First-principles data

Nb2Hf2C3 (R3m, No. 160); MACE-MPA-0 (machine-learned potential) (remark: without LO-TO splitting); maximum zone-center phonon frequency (no LO-TO splitting) 625 cm^-1